DFT results

r²SCAN gives Sr4PbTe5 [I4/m] (remark: doubtful) an electron effective mass m* of 0.22 m0.

HSE06 predicts that orthorhombic ZnGa₂SnN₄ [No. 25] has an electron effective mass m* of 0.14 m0.

AM05 predicts that trigonal KSrRhF₆ [No. 149] (remark: doubtful) has an electron effective mass m* of 4.46 m0.

PBEsol gives monoclinic Cs₂SrPb₂Se₄ [No. 12] an electron effective mass m* of 0.34 m0.

r²SCAN predicts that orthorhombic Be₂ZnSSe₂ [No. 36] has an electron effective mass m* of 0.44 m0.

TASK gives orthorhombic Sc₂B₃N₅ [No. 44] (remark: doubtful: the gap is so narrow that the bands may be inverted) an electron effective mass m* of 0.30 m0.

rVV10 predicts that rhombohedral ZrTeHCl [No. 160] has an electron effective mass m* of 0.92 m0.

PBEsol gives orthorhombic AgBSSe [No. 24] (remark: doubtful: two programs disagree under PBEsol) an electron effective mass m* of 0.35 m0.